Calculated properties

According to HSE06, interstitial nickel in tetragonal ZrO₂ (remark: further charges may be stable) has an emission width at 300 K (hole capture at charge +1) of 0.74 eV.
At the r2SCAN with HSE06 band edges level, a lanthanum-on-calcium substitution in double perovskite WCa₃O₆ (atomic position 4e: 0.23, 0.06, 0.74) (remark: further charges may be stable) shows an emission width at 300 K (hole capture at charge 0) of 0.66 eV.
At the r2SCAN+rVV10 with HSE06 band edges level, Cl on S's site in Ag3NbS4 (space group P-43m) shows an emission width at 300 K (hole capture at charge 0) of 0.31 eV.
According to r2SCAN with HSE06 band edges, an aluminum-on-beryllium substitution in orthorhombic BeSiN₂ (space group #33) (remark: further charges may be stable) has an emission width at 300 K (hole capture at charge -1) of 0.93 eV.
At the r2SCAN with HSE06 band edges level, an iron-on-silicon substitution in zinc-blende Ge₀.₅Si₀.₅ (space group #216) (remark: further charges may be stable) shows an emission width at 300 K (hole capture at charge -1) of 0.17 eV.
According to r2SCAN with HSE06 band edges, Mg on Ga's site in CaGa2Se4 (space group Fddd) (site 32h at 0.08 0.3 0.25) (remark: further charges may be stable) has an emission width at 300 K (electron capture at charge 0) of 0.40 eV.
At the r2SCAN with HSE06 band edges level, an indium-on-silicon substitution in orthorhombic Si₂ON₂ (space group #36) (remark: further charges may be stable) shows an emission width at 300 K (electron capture at charge 0) of 0.73 eV.
According to r2SCAN with HSE06 band edges, antisite palladium on the barium sublattice in tetragonal PdDy₂BaO₅ (space group #127) has an emission width at 300 K (electron capture at charge 0) of 0.59 eV.
According to r2SCAN with HSE06 band edges, an iron-on-magnesium substitution in trigonal Mg₂SrN₂ (space group #164) has an emission width at 300 K (hole capture at charge 0) of 0.57 eV.
At the r2SCAN with HSE06 band edges level, a nitrogen-on-oxygen substitution in rhombohedral WLa₆O₁₂ (space group #148) (18f lattice site located at 0.04, 0.86, 0.89) shows an emission width at 300 K (electron capture at charge 0) of 0.74 eV.
According to r2SCAN with HSE06 band edges, an aluminum-on-hafnium substitution in monoclinic HfLi₂O₃ (space group #15) (remark: further charges may be stable) has an emission width at 300 K (electron capture at charge 0) of 0.87 eV.
According to r2SCAN with HSE06 band edges, interstitial oxygen in trigonal ZnBaO₂ (space group #152) has an emission width at 300 K (electron capture at charge -1) of 0.50 eV.